{"formula": "magnesium zinc oxide Mg₆ZnO₇", "sg": "No. 139", "case": "+1.6% biaxial strain parallel to (110)", "xc": "r²SCAN", "E(ε) − E(0) [meV atom⁻¹]": 4.537, "average in-plane stress (tensile positive) [GPa]": 4.944}
{"formula": "B₃PAsSb", "sg": "No. 156", "case": "-0.75% biaxial strain parallel to (0001)", "xc": "PET-MAD-S 1.6 (machine-learned potential)", "E(ε) − E(0) [meV atom⁻¹]": 1.791, "average in-plane stress (tensile positive) [GPa]": -2.700}